Computed values

With r²SCAN with half a core hole, we obtain for an O atom (of a hydroxyl; neighbours In at 2.25 Å (which has 5 O), In at 2.29 Å (6 O), In at 2.32 Å (6 O); H at 0.971 Å; 0.97 Å from the defect) at interstitial H (charge +1; as a hydroxyl; nearest metals Zn at 2.4 Å, In at 2.6 Å, Zn at 2.8 Å, In at 2.9 Å and In at 2.9 Å) in amorphous InZnO_x (In/Zn = 2/1) (remark: such values missed their lab check; a learned potential made the glass) an O K-edge XAS onset shift vs. the same atom in the defect-free structure of 2.41 eV and a change in oxygen K-edge X-ray absorption centroid energy from that of the same atom without the defect of 1.71 eV.
With r²SCAN with a full core hole, we obtain for an O atom (of a hydroxyl; neighbours In at 2.11 Å (which has 6 O), In at 2.20 Å (6 O), In at 2.33 Å (6 O); H at 0.974 Å; 0.97 Å from the defect) at interstitial H (charge +1; as a hydroxyl; nearest metals In at 2.5 Å, In at 2.6 Å, In at 2.6 Å, In at 3.0 Å and In at 3.4 Å) in non-crystalline In2O3 (remark: such values missed their lab check; a learned potential made the glass) an O K-edge XAS onset shift vs. the same atom in the defect-free structure of 2.60 eV and a change in oxygen K-edge X-ray absorption centroid energy from that of the same atom without the defect of 0.84 eV.
With r²SCAN with a full core hole, we obtain for an O atom (neighbours Ga at 1.85 Å (which has 4 O), Ga at 1.88 Å (3 O), Zn at 2.18 Å (5 O); 2.71 Å from the defect) at an O vacancy (charge 0; the missing O was bonded to 3 Ga; nearest metals Ga at 1.5 Å, Ga at 1.9 Å, Ga at 2.5 Å, Ga at 3.1 Å and Ga at 3.5 Å) in amorphous Ga-Zn oxide (Ga:Zn = 5:1) (remark: such values missed their lab check; a learned potential made the glass) an O K-edge XAS onset shift vs. the same atom in the defect-free structure of -0.64 eV and a change in oxygen K-edge X-ray absorption centroid energy from that of the same atom without the defect of -0.25 eV.
With r²SCAN with half a core hole, we obtain for an O atom (neighbours Zn at 1.97 Å (which has 4 O), Zn at 1.97 Å (4 O), Ga at 2.00 Å (5 O), Zn at 2.08 Å (4 O); 2.56 Å from the defect) at an O vacancy (charge +2; the missing O was bonded to 4 Zn; nearest metals Zn at 1.9 Å, Zn at 2.2 Å, Zn at 2.4 Å, Zn at 2.7 Å and Zn at 2.9 Å) in amorphous InGaZnO_x (In/Ga/Zn molar ratio 1/1/2) (remark: such values missed their lab check; a learned potential made the glass) an O K-edge XAS onset shift vs. the same atom in the defect-free structure of -0.24 eV and a change in oxygen K-edge X-ray absorption centroid energy from that of the same atom without the defect of -0.15 eV.